Calculated properties

Al2PSb (P3m1), +3% uniaxial strain along [11-20], other dimensions held / TM / energy relative to the unstrained structure: 7.715 meV per atom / uniaxial normal stress (compression negative): 3.318 GPa
TaTi2SiC4 (P3m1, trigonal), -1.6% uniaxial strain along [0001] / MACE-MPA-0 (machine-learned potential) / energy relative to the unstrained structure: 1.917 meV per atom / uniaxial normal stress (compression negative): -2.907 GPa
Ba6Sr2MgCa3 (Imm2), +0.75% uniaxial strain along [100] / DFT (PBEsol) / energy relative to the unstrained structure: 0.068 meV per atom / uniaxial normal stress (compression negative): 0.084 GPa
FeNi2Te4 (C2/m, monoclinic), +3% biaxial strain in the (001) plane / CHGNet 0.3.0 (machine-learned potential) / energy relative to the unstrained structure: 6.989 meV per atom / avg. in-plane stress (+ = tension): 1.699 GPa
Rb2CsKAg4S4 (C2/m), +2% biaxial strain in the (100) plane / r2SCAN meta-GGA / energy relative to the unstrained structure: 6.774 meV per atom / avg. in-plane stress (+ = tension): 1.911 GPa
B3As2Sb (I-4m2, tetragonal), +1% biaxial strain in the (001) plane / PET-OMAD-S (machine-learned potential) / energy relative to the unstrained structure: 2.150 meV per atom / avg. in-plane stress (+ = tension): 2.271 GPa
ordered Ga0.2Al0.8N (Immm, orthorhombic), -1.5% uniaxial strain along [010] / DFT (PBEsol) / energy relative to the unstrained structure: 2.137 meV per atom / uniaxial normal stress (compression negative): -5.376 GPa
Sr2CdO3 (Imm2), +1.6% biaxial strain in the (001) plane / AM05 / energy relative to the unstrained structure: 4.716 meV per atom / avg. in-plane stress (+ = tension): 2.925 GPa
ε-InSe, +1.12% shear strain between [1-100] and [0001] / DFT-LDA / energy relative to the unstrained structure: 0.124 meV per atom / shearing stress (τ): 0.130 GPa
cubic BaFeO3, +1.2% biaxial strain in the (111) plane / PET-OMat-S (machine-learned potential) / energy relative to the unstrained structure: 2.979 meV per atom / avg. in-plane stress (+ = tension): 2.965 GPa
ordered Ga0.5Al0.5P (P-4m2, tetragonal), -0.5% biaxial strain in the (001) plane / r2SCAN meta-GGA / energy relative to the unstrained structure: 0.499 meV per atom / avg. in-plane stress (+ = tension): -0.746 GPa
rutile GeO2 (P42/mnm), +3% shear strain between [001] and [110] / DFT (PBEsol) / energy relative to the unstrained structure: 3.756 meV per atom / shearing stress (τ): 4.256 GPa